At the HSE06 level, CBr$_2$S$_4$ (Pna2$_1$) shows an average electron effective mass of 0.54 mₑ.
At the r²SCAN level, Rb3TcO4 (I-42m) (+1% uniaxial strain along [100]) shows an average electron effective mass of 1.67 mₑ.